{"compound": "FeP2(101)/Cu2ZnSnS4(100) junction", "method": "r²SCAN+rVV10 with HSE06 band edges", "valence offset (film less substrate) [eV]": 0.221, "conduction offset (film less substrate) [eV]": 0.506}
{"compound": "Ta3Al2C", "space_group": "P4132", "method": "DFT-r2SCAN", "formation energy [eV/atom]": -0.5}
{"compound": "SrMg2Sb2(0001)/CaS(100) junction", "method": "r²SCAN+rVV10 with HSE06 band edges", "valence offset (film less substrate) [eV]": 2.20, "conduction offset (film less substrate) [eV]": 0.101}
{"compound": "Fm-3m Au(100) on Fm-3m PrN(100)", "method": "r²SCAN+rVV10", "shortest distance across [Å]": 2.18, "interface dipole [eV]": 2.26}
{"compound": "Cs2TeBr6(100)/Co3O4(100) junction", "method": "r²SCAN+rVV10", "work of separation [J/m²]": 0.623, "shortest distance across [Å]": 2.34, "interface dipole [eV]": -1.77}
{"compound": "WTeS on SnSe", "method": "r²SCAN+rVV10 with HSE06 band edges", "electron barrier from the lower sheet into the upper [eV]": -1.06}
{"compound": "TiSi2(021) (Cmcm)/La2Zr2O7(110) interface", "method": "r²SCAN+rVV10 with HSE06 band edges", "remark": "this method failed a lab check: a barrier's change between two metals on one substrate", "electron barrier [eV]": 1.68, "hole barrier [eV]": 3.86}
{"compound": "Hg0.125Zn0.875S0.125Se0.875/ZnS0.125Se0.875 on GaAs(001)", "method": "HSE06 + spin-orbit coupling", "electron barrier from the first layer into the second [eV]": 0.317, "hole barrier from the first layer into the second [eV]": 0.118, "theoretical first layer's gap [eV]": 1.93, "theoretical second layer's gap [eV]": 2.36}
{"compound": "interface of Hg0.375Zn0.625S0.625Se0.375 with Zn0.6875Hg0.3125Se (substrate: Zn0.6875Hg0.3125Se(110))", "method": "HSE06 + spin-orbit coupling", "electron barrier from the first layer into the second [eV]": 0.102, "hole barrier from the first layer into the second [eV]": -0.174, "theoretical first layer's gap [eV]": 1.36, "theoretical second layer's gap [eV]": 1.29}
{"compound": "K2SO4(100)/Bi2Se3(0001) junction", "method": "r²SCAN+rVV10", "work of separation [J/m²]": 0.153, "shortest distance across [Å]": 3.27, "interface dipole [eV]": -0.0979}
{"compound": "Y4TaN5", "space_group": "I4", "method": "DFT-r2SCAN", "volume [Å³/atom]": 14}
{"compound": "CdBr2 on HfSe3", "method": "r²SCAN+rVV10 with HSE06 band edges", "electron barrier from the lower sheet into the upper [eV]": 1.09}
{"compound": "P21/c Pb2O3(10-1) on Pm-3m BaSnO3(110)", "method": "r²SCAN+rVV10", "work of separation [J/m²]": 1.64, "shortest distance across [Å]": 2.14, "interface dipole [eV]": -0.369}
{"compound": "P63/mmc Na3Sb(0001) on Fd-3m Si(100)", "method": "r²SCAN+rVV10 with HSE06 band edges", "valence offset (film less substrate) [eV]": -0.262, "conduction offset (film less substrate) [eV]": -0.490}
{"compound": "C2/m MnPS3(001) on I4/mcm KN3(100)", "method": "r²SCAN+rVV10", "work of separation [J/m²]": 0.227, "shortest distance across [Å]": 3.11, "interface dipole [eV]": -0.105}
{"compound": "interface of β-Ga2O3 with β-Ga1.25Al0.75O3 (substrate: β-AlGaO3(010))", "method": "a dielectric-dependent hybrid + spin-orbit coupling", "remark": "this method failed a lab check: barrier for holes", "hole barrier from the first layer into the second [eV]": -0.00984}
{"compound": "Fm-3m LaP(100) on F-43m GaAs(110)", "method": "r²SCAN+rVV10 with HSE06 band edges", "valence offset (film less substrate) [eV]": 0.309, "conduction offset (film less substrate) [eV]": -0.922}
{"compound": "GaO2H(100)/PbSe(100) junction", "method": "r²SCAN+rVV10 with HSE06 band edges", "valence offset (film less substrate) [eV]": -4.41, "conduction offset (film less substrate) [eV]": 0.801}
{"compound": "XeF4(10-2)/Li2S(110) junction", "method": "r²SCAN+rVV10", "work of separation [J/m²]": 4.57, "shortest distance across [Å]": 1.69, "interface dipole [eV]": 2.00}
{"compound": "Pd/AlP(001)", "method": "r²SCAN with HSE06 band edges", "remark": "this method failed a lab check: a barrier's change between two contacts on one III–V crystal; this method failed a lab check: a barrier's change between two nitrides or other such compounds on Si or Ge", "electron barrier [eV]": 0.867, "hole barrier [eV]": 1.39}
{"compound": "interface of Ga0.5In0.5P with In0.75Ga0.25As0.0625P0.9375 (substrate: GaAs(001))", "method": "HSE06 + spin-orbit coupling", "electron barrier from the first layer into the second [eV]": -0.256, "hole barrier from the first layer into the second [eV]": -0.151, "theoretical first layer's gap [eV]": 1.94, "theoretical second layer's gap [eV]": 1.53}
{"compound": "SrS(100)/MgB4(001) junction", "method": "r²SCAN+rVV10 with HSE06 band edges", "valence offset (film less substrate) [eV]": -2.54, "conduction offset (film less substrate) [eV]": 0.207}
{"compound": "Au(111)/AlInN2(010) [wurtzite (10-10)] junction, coincidence cell 2", "method": "r²SCAN+rVV10", "shortest distance across [Å]": 2.26, "interface dipole [eV]": 0.707}
{"compound": "R3m GeTe(11-20) on F-43m NbFeSb(110), fit 2", "method": "r²SCAN+rVV10", "work of separation [J/m²]": 1.88, "shortest distance across [Å]": 2.39, "interface dipole [eV]": 0.619}